DFT results

GaAlS3 in C2/m was studied in HSE06 hybrid DFT, where its calculated single-layer band gap equals 3.18 eV.
BeSe in P3̄m1, no. 164 was studied in r²SCAN+rVV10, where its calculated single-layer band gap equals 3.58 eV and its calculated Eg,dir (monolayer) equals 4.81 eV.
Ca₃Cu₂O₄I₂ in I4/mmm, no. 139 was studied in HSE06 hybrid DFT, where its calculated single-layer band gap equals 2.15 eV.
Within HSE06 hybrid DFT, C₁₀H₁₈CaCl₂N₂O₄ in P2₁/c, no. 14 is found to have a calculated single-layer band gap of 6.04 eV.